1. Pt2PdNi3 (space group P3m1): WC (remark: doubtful: it includes the strain energy of another functional's geometry) E$_{f}$ 0.04 eV/atom
2. Nb$_{2}$WS$_{4}$Te$_{2}$ (space group P3m1): r²SCAN+D3(BJ) (remark: doubtful: it includes the strain energy of another functional's geometry) E$_{f}$ -0.87 eV/atom
3. YSc$_{2}$InC (space group P4/mmm): mBEEF E$_{f}$ -0.74 eV/atom
4. Ti$_{3}$FePdNi$_{3}$ (space group P4mm): HSE06 (remark: doubtful: it includes the strain energy of another functional's geometry) E$_{f}$ -0.33 eV/atom
5. Mg2HgSSe2 (space group Cmc21): r²SCAN E$_{f}$ -1.08 eV/atom
6. β-dinickel diphosphate: MS0 (remark: doubtful: it includes the strain energy of another functional's geometry) E$_{f}$ -2.02 eV/atom
7. Ta$_{3}$Bi$_{4}$ (space group I4/mmm): HSE06 (remark: doubtful: it includes the strain energy of another functional's geometry) E$_{f}$ 0.20 eV/atom
8. SrLaAg$_{2}$Si$_{2}$ (space group Pmma): PBEsol E$_{f}$ -0.47 eV/atom